Computed values

| compound | symmetry | case | theory | work function [eV] |
|---|---|---|---|---|
| (110)-oriented Y3Cu4Zn2 surface | C2/m, No. 12 | 3.9 Å slab | r²SCAN | 2.9 |
| (10-10)-oriented Sc2ZrAl6 surface | P6/mmm, No. 191 | 13.3 Å slab | r²SCAN | 4.3 |